{"formula": "GeSi3", "sg": "C2, #5", "case": "neutral Si on the Ge site (SiGe), simulation box of 24 atoms", "xc": "DFT (LDA)", "theoretical occupied-unoccupied gap [eV]": 0.022}
{"formula": "YNbO4(100) surface", "sg": "P21, #4", "case": "15.6 Å slab", "xc": "DFT-PBEsol", "theoretical Eg (direct) [eV]": 2.931, "experiment": "bulk YNbO4 (C2/c): band gap 4.1 eV"}
{"formula": "WMo2(001) surface", "sg": "Fmmm, #69", "case": "13.3 Å slab", "xc": "PW91", "surface energy σ [J/m2]": 2.90}
{"formula": "vacancy-ordered double perovskite Cs2SnI6(111) surface", "case": "7.0 Å slab", "xc": "PBE+D3", "CBM depth below vacuum [eV]": 5.16}